At the PBE level, Ag5NiSn2 [Pmm2] (+4.5% shear strain between [001] and [010]) shows a DOS within ~0.2 eV of EF of 0.349 states/eV per atom.

According to r2SCAN, Sn [Pm-3m] (remark: doubtful) has a DOS within ~0.2 eV of EF of 0.548 states/eV per atom.

At the r²SCAN+D3(BJ) level, InGaSe2Te [R3m] (remark: doubtful) shows a DOS within ~0.2 eV of EF of 0.187 states/eV per atom.

According to PBEsol, antifluorite K₂OsBr₆ (-2% uniaxial strain along [001]) has a DOS within ~0.2 eV of EF of 0.523 states/eV per atom, a spin polarization around the Fermi energy of -94.50 %, a maximum local spin moment of 1.392 μB, a strain energy Es of 0.471 meV atom⁻¹ and a stress along the uniaxial loading direction (positive for tension) of -0.227 GPa.

According to PBE, AgGaOS [P3m1, No. 156] (at 2.5 GPa) has a DOS within ~0.2 eV of EF of 0.362 states/eV per atom.

At the PW91 level, Pt₃Cu₂Hg₃ [P4mm, No. 99] (+1% biaxial strain in the (001) plane) shows a DOS within ~0.2 eV of EF of 0.336 states/eV per atom.

At the LDA level, MgGa₂P₂ [R3̄m, No. 166] shows a DOS within ~0.2 eV of EF of 0.074 states/eV per atom.

According to r2SCAN, hexagonal close-packed Y (at 4.5 GPa) has a DOS within ~0.2 eV of EF of 1.753 states/eV per atom.

At the r2SCAN level, Ba₂TiTaO₆ [P4/mmm, No. 123] (+2.4% uniaxial strain along [001], other dimensions held) shows a DOS within ~0.2 eV of EF of 0.254 states/eV per atom, a strain energy Es of 6.204 meV atom⁻¹ and a stress along the uniaxial loading direction (positive for tension) of 6.340 GPa.

According to PBE, Sc₂AgGeN₄ [P6̄m2, No. 187] (+1.5% shear strain between [0001] and [11-20]) (remark: doubtful) has a DOS within ~0.2 eV of EF of 0.218 states/eV per atom.

According to PBE, alpha-NiS [P6₃/mmc, No. 194] (+2% uniaxial strain along [1-100]) has a DOS within ~0.2 eV of EF of 0.617 states/eV per atom.

At the r2SCAN level, ordered W₀.₇₅Mo₀.₂₅ [P2/m, No. 10] shows a DOS within ~0.2 eV of EF of 0.437 states/eV per atom and a mean carrier speed at the Fermi energy of 7.868 10⁵ m/s.

According to PBE+SOC, PbTiO₂Te [I4mm, No. 107] (at 10 GPa) has a DOS within ~0.2 eV of EF of 0.298 states/eV per atom.

According to PBEsol, ScRuFe₂O₆ [R3, No. 146] (remark: doubtful) has a DOS within ~0.2 eV of EF of 0.398 states/eV per atom and a spin polarization around the Fermi energy of -66.91 %.

At the LDA level, Ta3Mo [P4/mmm] shows a DOS within ~0.2 eV of EF of 1.097 states/eV per atom.

According to PBEsol, Ir₂Ni₂SiGe₃ [Pm, No. 6] (at 16 GPa) (remark: doubtful: the k-mesh, or the interpolation on it, may be too coarse) has a DOS within ~0.2 eV of EF of 0.347 states/eV per atom.

At the LDA level, AuInAsCl [P3m1] shows a DOS within ~0.2 eV of EF of 0.461 states/eV per atom.

According to PBEsol, HfVN₂ [P6̄m2, No. 187] has a DOS within ~0.2 eV of EF of 0.465 states/eV per atom and a mean carrier speed at the Fermi energy of 3.072 10⁵ m/s.

According to RPBE, Ti₂MoCu₃ [P3m1, No. 156] (at 15 GPa) has a DOS within ~0.2 eV of EF of 0.895 states/eV per atom.

At the PBE level, LaFe₂P₂ [I4/mmm, No. 139] shows a DOS within ~0.2 eV of EF of 0.750 states/eV per atom.

At the WC level, Mn₂SnS₄ [Cmmm, No. 65] (remark: doubtful) shows a DOS within ~0.2 eV of EF of 0.082 states/eV per atom.

At the PBEsol level, TiMo₃N₄ [P6̄m2, No. 187] (+0.8% uniaxial strain along [11-20]) shows a DOS within ~0.2 eV of EF of 0.448 states/eV per atom, a strain energy Es of 0.960 meV atom⁻¹ and a stress along the uniaxial loading direction (positive for tension) of 4.038 GPa.

According to LDA, ordered InAs₀.₅Sb₀.₅ [C222, No. 21] has a DOS within ~0.2 eV of EF of 0.390 states/eV per atom.

At the revPBE level, CoSb₂ [Pnnm, No. 58] shows a DOS within ~0.2 eV of EF of 0.304 states/eV per atom.